Computed values

orthorhombic Na2GaVF8 (Cmmm, No. 65) | r2SCAN+U | net magnetization: 0.2 Bohr magnetons per atom